We ran DFT-LDA on Rb$_{2}$Sn$_{2}$O$_{3}$ in R$\bar{3}$m (+3.6% shear strain between [1-100] and [0001]) and found that its calculated band gap is 0.9 eV. When In3As2Sb in Immm (+3% biaxial strain in the (001) plane) is calculated with r²SCAN+SOC, the calculated band gap is 0.0 eV. When LaGaN$_{2}$ in P3$_{1}$21 is calculated with HSE06 hybrid DFT, the calculated band gap is 3.8 eV. When C$_{10}$H$_{6}$Al$_{2}$F$_{4}$N$_{4}$ in C2/m (on the lattice of C10H6Ga2F4N4) is calculated with rVV10, the calculated band gap is 3.8 eV. We ran HSE06 hybrid DFT on PdAgSn$_{4}$ in P4/mmm and found that its calculated band gap is 0.0 eV. When Ga4AlAs3Sb2 in Imm2 (at 1 GPa) is calculated with LAK, the calculated band gap is 1.0 eV. When La$_{3}$O$_{8}$ in P$\bar{6}$2m is calculated with HSE06 hybrid DFT, the calculated band gap is 0.0 eV. We ran DFT-LDA on LiN3 in R-3m (+3.38% shear strain between [0001] and [1-100]) and found that its calculated band gap is 3.4 eV. When C$_{26}$H$_{12}$F$_{2}$N$_{2}$O$_{4}$ in P2$_{1}$/c (at 2 GPa) is calculated with HSE06+D3, the calculated band gap is 2.3 eV. We ran HSE06 hybrid DFT on vanadyl phosphate in P4$_{2}$/mbc (+1% uniaxial strain along [001]) and found that its calculated band gap is 3.4 eV. We ran vdW-DF-C09 on La2GeBr2 in P-3m1 (on the lattice of La2SiBr2) and found that its calculated band gap is 0.2 eV. We ran HSE06 hybrid DFT on LuScC$_{3}$N$_{6}$ in R3 and found that its calculated band gap is 4.6 eV.